First-principles data

Crystal; Symmetry; System; Theory; Remark; Directionally averaged tensile surface stress [N/m]
CaMg₂Ag (100); Cmcm, No. 63; top layer CaMg₂Ag, then CaMg₂Ag; r²SCAN; -; 0.6
NaCl-type neodymium nitride (100); -; top layer NdN, then NdN; r²SCAN; 4f levels left out; 2.0
ZnO; P63mc; (11-20) surface, ending in ZnO over ZnO; r²SCAN; -; -0.5
Ti₆N₅ (131); C2/m, No. 12; top layer Ti₆N₅, then Ti₆N₅; r²SCAN; -; 4.2
Nb₂Al (001); P4₂/mnm, No. 136; top layer a half layer of Nb, then Nb₆Al₅; r²SCAN; -; 2.4
GdPd₂Ge₂ (101); I4/mmm, No. 139; top layer a half layer of Gd, then Pd; r²SCAN; -; 0.9
SmTe2; P4/nmm; (111) surface, ending in Sm over Te; r2SCAN+rVV10; -; 1.5
CsTa3O6(SeO3)2; P-3m1; (0001) surface, ending in half a plane of Cs over 3 O; r²SCAN; -; -0.2
Ba₂ZnF₆ (116); I4/mmm, No. 139; top layer F, then a half layer of F and Ba; r²SCAN; -; 0.5
LiRuF₆ (011̄2); R3̄, No. 148; top layer F, then 2 F; r²SCAN; -; 0.2
Fe₃Al₂B₂ (100); P2/m, No. 10; top layer Al, then Fe and FeAlB; r²SCAN; -; 2.5
ScAgInSn (111); Pmmm, No. 47; top layer ScAgInSn, then ScAgInSn; r²SCAN; -; 1.6